Simulation summary

compound	space group	method	reflectivity at 589 nm [%]	refractive index at 589 nm	k at 589 nm	refractive index at 193 nm	k at 193 nm
Cd5HgSTe5	Pmm2	M05	21.42	2.723	0.006	2.649	2.287